Computed values

Q: What does r2SCAN meta-GGA give for the Ar interstitial in Al19Co6 (#12)?
A: The difference in total cell magnetic moment (with minus without one interstitial Ar atom) is 0.00 μ_B.